DFT results

optB88-vdW//rev-vdW-DF2 predicts that the reaction OH* → H* + O* on Al-terminated RuAl(100) precovered with 20.5 O per nm² (A = 1.07 nm²) (remark: the same calculation in rev-vdW-DF2 missed its lab check on clean surfaces' barriers; the surface itself rearranges; an adsorbed state may be short-lived; the layer has a lower arrangement that the search missed; the barrier may be too high, as the path starts above the reactants' lowest state; the saddle has no imaginary mode on a rigid slab; may include a further rebuilding of the surface) has a reverse activation barrier from the separately adsorbed products of 2.23 eV.